First-principles data

| crystal | space group | system | functional | remark | result |
|---|---|---|---|---|---|
| solid Nb(acac)(OMe)2Cl2 | - | crystalline molecular solid, P21/c symmetry, primitive-cell Z = 4 | PBE0-D4//rev-vdW-DF2 | the same calculation in rev-vdW-DF2 missed its lab check on differences between like compounds | ΔE_sub (static, no vibrations) 106.1 kJ mol⁻¹; approximate solid-to-gas enthalpy change at 298 K (static energy change − 2RT) 101.1 kJ mol⁻¹; D4 dispersion correction to the static sublimation energy 91.0 kJ mol⁻¹ |
| formation of the NH3⁺/GaH3⁻ ion pair in electron collisions with free GaH3(NH3) molecules | - | - | CCSD(T)//ωB97X-D3(BJ) | not checked against measurements | 0 K thermochemical threshold energy 10.67 eV |
| cubic iridium | Fm-3m, No. 225 | freestanding 0.43-nm-diameter nanowire oriented along the [100] direction, longitudinal transport at 300 K, 4 atoms per period | RPBE on rescaled r²SCAN geometries | not checked against measurements | conductance in the ballistic limit 2.78 G₀; conductance per unit cross-section in the ballistic limit 1.42 ×10¹⁵ S/m²; ratio of ballistic conductance per cross-sectional area to that of the bulk 0.709; conductivity ratio σ/σ_bulk assuming equal, constant relaxation times 0.328; majority-spin ballistic conductance fraction G_maj/(G_maj + G_min) 36 % |
| aqueous Si-O scission with H2F3⁻ as the etching species (Si(OH)3-OSiH3 cluster for SiO2) | - | 3 extra explicit H2O, [etchant] = 1 M, associative pathway | LC-ωPBE-D3(BJ)/SMD//B3LYP-D4 | this method missed its lab check; the change with temperature is unreliable | log10 of the Eyring rate constant per bond (s⁻¹) at 80 °C and 1 M etchant 3.0 |
| initially bare Mo(110), then modified (added H: 4.8 per nm²) | - | recoil ejection of H from the surface, kick along the outward normal to the H atom, which has 3 H-Mo bonds to the surface and is outermost, 0.84 nm² cell at 0 K | RPBE on r²SCAN geometries | the same calculation in r2SCAN missed its lab check on differences between elements' cohesive energies | E_removal (neutral H to infinite separation, unrelaxed) 2.88 eV |
| the gas-phase abstraction Ru(CH2CHCHCH2)(PhEt) + CH3 → Ru(cyclo[C(CH2CH2)CHCHCHCHCH])(CH2CHCHCH2) + CH4 | - | PhEt: ethylbenzene | PW6B95-D3(BJ)//ωB97X-D3(BJ) | the same calculation in ωB97M-V missed its lab check on transition metals' reaction enthalpies | enthalpy of reaction at 298 K -20.8 kJ mol⁻¹ |
| adlayer of AlF on Al-terminated γ-TiAl(110) | - | 1.37 nm² surface supercell | optB88-vdW//rev-vdW-DF2 | not checked against measurements; at best metastable in rev-vdW-DF2; lies above a mixture of thinner and denser layers in rev-vdW-DF2 | average chemisorption or physisorption energy per adsorbate at 11.0 per nm², negative if bound -1.85 eV |
| Fe-doped tetragonal (P42/nmc) Hf0.5Zr0.5O2 with Fe on 6.25% of cation sites and compensating vacancies on 1.56% of O sites | - | stress-free, Hf15Zr15Fe2O63 SQS supercell, one configuration | r²SCAN+rVV10 | - | density ρ 8.066 g/cm3 |